## Cs2RuBr2Cl4 (I4/mmm)
r2SCAN+rVV10 results
electron effective mass in the ab plane: 24 m0
electron effective mass me* along the c direction: 14 m0